formula	space group	case	method	remark	result
amorphous InGaZnO_x (In/Ga/Zn molar ratio 1/4/1)	-	Ga atom (bonded to 4 O; 3.65 Å from the defect) at interstitial H (charge -1; as H on metal; nearest metals Ga at 1.6 Å, Zn at 2.5 Å, Ga at 2.7 Å, In at 2.9 Å and In at 3.3 Å)	HSE06 on r2SCAN geometries	such values missed their lab check; a learned potential made the glass; usually not the lowest form at this charge; the sign means little, as η is near 1	⁷¹Ga quadrupolar coupling constant C_Q -7.2 MHz
regular network Al-O bond near the interface of a-InGaZnO4 with an a-Al2O3 overlayer	-	0.3 Å into the amorphous InGaZnO4 from interface 1, total charge 0, reaction: among the atoms of Al-O + H2, a step that breaks In-O, Zn-O, Zn-O and H-H and forms Zn-O, Zn-H, Zn-O and O-H	r2SCAN + transition-state theory with a kT/h prefactor	one path at one site in one model; a more direct path may be much lower; not checked against measurements	log₁₀ of the forward reaction rate (s⁻¹) including zero-point energy at 125 °C -9.5; log₁₀ of the forward reaction rate (s⁻¹) including zero-point energy at 400 °C -0.1; base-10 logarithm of the reverse rate constant (s⁻¹) including zero-point energy at 125 °C 2.7; base-10 logarithm of the reverse rate constant (s⁻¹) including zero-point energy at 400 °C 7.1
In1 P1	F-43m, no. 216	periodically ordered alloy containing 1 Ga_In per 4 In lattice sites, charge-neutral In3GaP4 cell with P-43m symmetry, sheared on the (111) plane in the [11-2] direction, remaining stresses relaxed to zero	DFT (r2SCAN)	-	relative volume change at 21% shear strain -1.3 %; relative volume change at 24.5% shear strain -1.9 %; relative volume change at 28% shear strain -2.5 %; relative volume change at 31.5% shear strain -3.2 %; relative volume change at 35% shear strain -4.1 %; relative volume change at 38.5% shear strain -5.0 %
amorphous InGaZnO_x (In/Ga/Zn molar ratio 3/1/1)	-	O atom (neighbours Ga at 1.88 Å (which has 4 O), In at 2.17 Å (6 O), In at 2.24 Å (6 O), In at 2.38 Å (5 O)), quenched structure 1, no defects, broadening of 1 eV, energy axis shifted so the ZnO peak matches experiment	r2SCAN with half a core hole	such values missed their lab check; a learned potential made the glass	X-ray absorption onset E_onset at the O K edge (0.25 Mb criterion) 532.18 eV; spectral centroid E_c of the oxygen K-edge absorption in the range 528 to 548 eV 538.37 eV; O K-edge XAS peak position (1st of 2 peaks) 534.2 eV; energy position of oxygen K-edge XANES peak 2 of 2 539.7 eV
beta-Si3N4	P6_3/m, no. 176	nearest-neighbor O_N–P_Si pair, charge +1, spin 1/2, on the N site with 3 Si at a mean 1.73 Å, about Cs symmetry, nucleus: N with 1 P at 1.66 Å and 2 Si at 1.78 to 1.79 Å, 1.66 Å from the atom with the most spin, mean of 2 alike	DD-PBE0 on HSE06 geometries	this charge is never the stable one	¹⁴N isotropic hyperfine coupling constant 17.1 MHz; ¹⁴N dipolar HFCC A_dip (A∥ = A_iso + 2A_dip) 5.53 MHz; ¹⁴N nuclear quadrupole coupling constant -2.73 MHz; atomic spin population (Voronoi partitioning) 0.098 electrons
orthorhombic Ge7 Re3	Cmcm, no. 63	r2SCAN-optimized geometry with lattice parameters a < b < c	HSE06 + Boltzmann transport with a constant relaxation time	the same calculation in r2SCAN missed its lab check on Hall coefficients for a constant mean free path; so anisotropic that a polycrystal's value can lie far from the mean	ordinary low-field Hall coefficient R_H for B ∥ a at 295 K (negative for electrons) -55.2 ×10⁻¹⁰ m³/C; ordinary low-field Hall coefficient R_H for B ∥ b at 295 K (negative for electrons) -10.4 ×10⁻¹⁰ m³/C; 295 K low-field ordinary Hall coefficient (B along c, electrons negative, holes positive) -3.80 ×10⁻¹⁰ m³/C; 295 K ordinary Hall coeff. (low field, avg. over directions, − for electrons, + for holes) -23.1 ×10⁻¹⁰ m³/C
amorphous oxide of Ga and Zn in the atomic ratio 5:1	-	Ga atom (neighbours O at 1.90, 1.91, 1.91, 1.97 and 2.01 Å; nearest metal Ga at 2.84 Å; 5.17 Å from the defect) at an O vacancy (charge +1; the missing O was bonded to 3 Ga; nearest metals Ga at 1.9 Å, Ga at 2.1 Å, Ga at 2.4 Å, Ga at 2.4 Å and Ga at 3.2 Å)	HSE06 on r2SCAN geometries	not checked against measurements; a learned potential made the glass; this method's Ga and In couplings were 30 to 70% too small in two measured radicals; the isotropic part lacks core polarization; this form is never the stable one in HSE06	Fermi contact term of the ⁶⁹Ga nucleus 32.7 MHz; smallest-magnitude principal component of the ⁶⁹Ga HFC tensor 30.1 MHz; ⁶⁹Ga hyperfine principal value (intermediate in magnitude) 30.6 MHz; principal ⁶⁹Ga HFCC (largest in magnitude) 37.5 MHz
P6₃mc phase of GaN with 1.39% of its nitrogen atoms replaced by sulfur (6.1×10²⁰ cm⁻³)	-	periodic charge-neutral doping, pristine r2SCAN lattice constants, SOC not included	TASK on r2SCAN geometries	not checked against measurements	v_doped/v_undoped (band velocity at the Fermi surface, supercell folding corrected) 0.99; unfolded-band spectral weight at k_F 98 %; S-derived fraction of the band at the Fermi level E_F 0.5 %; host band weight on the substitution site before doping (at the Fermi surface) 0.9 %
Si3Ge (P-4m2) with Bi on 0.694% of the Si sites (2.5×10²⁰ cm⁻³)	-	ordered alloy, periodic array of neutral dopants, site beside 2 Si and 2 Ge, at the undoped r2SCAN lattice, site symmetry mm2, no spin-orbit coupling	DFT (r2SCAN)	the same calculation in HSE06 missed its lab check; another form is close in energy, and other methods may prefer it; the sampled k-points may miss some valleys	Fermi energy measured from the top of the valence band 0.792 eV; electron Drude effective mass 0.439 m_e; unscreened plasma frequency 0.888 eV
amorphous InGaZnO_x (In/Ga/Zn molar ratio 2/1/1)	-	O atom (neighbours Zn at 1.98 Å (which has 4 O), In at 2.06 Å (5 O), In at 2.09 Å (6 O)), quenched structure 2, no defects, broadening of 1 eV, energy axis shifted so the ZnO peak matches experiment	r2SCAN with half a core hole	such values missed their lab check; a learned potential made the glass	X-ray absorption onset E_onset at the O K edge (0.25 Mb criterion) 531.32 eV; spectral centroid E_c of the oxygen K-edge absorption in the range 528 to 548 eV 538.18 eV; O K-edge XAS peak position (1st of 4 peaks) 533.6 eV; energy position of oxygen K-edge XANES peak 2 of 4 535.1 eV; position of the 3rd of 4 oxygen K-edge X-ray absorption peaks 537.5 eV; 4th peak energy in O K-XANES (of 4 peaks) 542.7 eV
4H-SiC(0001), with one H on each top Si atom, after replacing 12.2 H per nm² by F	-	reaction H(surface) + 1/2 F2(g) → F(surface) + 1/2 H2(g), lateral cell area of 0.98 nm²	r2SCAN+rVV10	this method missed its lab check on metals; a rebuilt layer, which a real surface needn't reach; on the hexagonally stacked one of this polytype's two terraces	integral reaction energy at this coverage, averaged from zero coverage -4.18 eV
gaseous Ni(NMe2)2	-	name: bis(dimethylamido)nickel	ωB97M-V//ωB97X-D3(BJ)	the singlet is spin-contaminated, so the true gap may differ much; a ground state's spin is unsure	singlet–triplet electronic energy gap (E_S − E_T) 0.15 eV
perovskite SrTiO3	-	(110) film at -3% biaxial strain, space group Imma, pseudocubic axes a ≤ b, single domain at 0 K and fixed strain	DFT (LDA)	the same calculation in r2SCAN+rVV10 missed its lab check; functionals disagree on whether it's polar; omits the quantum motion that keeps real SrTiO3 non-polar	out-of-plane dielectric constant between fields of ±1 MV/cm 209; out-of-plane induced polarization at 1 MV/cm 18.46 μC/cm2; electrostatic energy density stored at 1 MV/cm along the film normal 6.32 J/cm³
a-SiO2, 1.4 free OH per square nanometre	-	ligand transfer O* + SOCl2 → O-SOCl* + Cl*, which hands Cl to a top Si atom (originally bonded to 4 O), lateral cell area of 1.45 nm²	r2SCAN+rVV10	not checked against measurements; one patch of a glass that a learned potential made; the site is in a strained three-membered ring; the surface is metastable, as it has a lower form	ΔE_ads before reaction (negative if bound) -0.75 eV; reaction energy ΔE_r from the isolated reactants to the product -1.38 eV
amorphous oxide of In and Zn in the atomic ratio 1:1	-	In atom (bonded to 5 O; 2.72 Å from the defect) at interstitial H (charge -1; as a hydroxyl; nearest metals Zn at 2.4 Å, Zn at 2.5 Å, In at 2.5 Å, In at 2.6 Å and In at 2.7 Å)	HSE06 on r2SCAN geometries	such values missed their lab check, which had only other elements; a learned potential made the glass; it may ionize in a larger cell; metals trap two of the electrons, and in HSE06 such forms are almost never as stable as charge +1; includes a lasting rearrangement of the glass	C_Q (e²qQ/h) of ¹¹⁵In 254 MHz
a free-standing (111) film of 5 cation layers cut from polar orthorhombic (Pca21) Hf0.5Zr0.5O2	-	polar axis c, Hf and Zr in alternate planes, 1×2 cell, with 1 × (OH⁻ added on the positive face and H⁺ added on the negative face) per 91 Å² cell	r2SCAN+rVV10	not checked against measurements	average bond length d_avg of O coordinated to 2 metal atoms at the surface with positive polarization charge 2.02 angstrom; ⟨q_Bader⟩ of O_2c at the positive polar surface -1.28 e; average bond length d_avg of O coordinated to 3 metal atoms at the surface with positive polarization charge 2.17 angstrom; ⟨q_Bader⟩ of O_3c at the positive polar surface -1.33 e; average bond length d_avg of O coordinated to 4 metal atoms at the surface with positive polarization charge 2.19 angstrom; ⟨q_Bader⟩ of O_4c at the positive polar surface -1.35 e